Computed values

mu-Ni7Ta6 / r2SCAN+rVV10 / E_form -0.26 eV atom⁻¹
MgCd2ZnTe4 [I-4] / strained cells' levels (r2SCAN, without spin-orbit coupling) / valence-band deformation potential 1.2 eV
GaMnGe [P4/nmm] / DFT (r2SCAN) / compression modulus 76 GPa
low-temperature monoclinic bismuth phosphate / DD-r2SCANH with spin-orbit coupling / smallest vertical gap relative to the band gap E_g, both from DD-r2SCANH 0.08 eV
GaV3N [Cmcm] / DFT (r2SCAN) / E_form -0.78 eV atom⁻¹
cubic tin telluride / DFT (r2SCAN) / reflectivity at 58.4 nm (TDDFT) 1.4 % / reflectivity at 30.4 nm (TDDFT) 0.09 % / absorption length at 58.4 nm (TDDFT) 54.4 nm / absorption length at 30.4 nm (TDDFT) 40.8 nm
ZrHfS6 [Pm] / r2SCAN+rVV10 / lattice thermal conductivity along the most conductive direction at 300 K (dispersion-corrected r2SCAN) 21.6 W/(m·K)
ZrY2N3 [C2/m], spin-orbit: if heavy / isotropic Eliashberg theory in r2SCAN / isotropic Migdal–Eliashberg critical temperature 0.5 K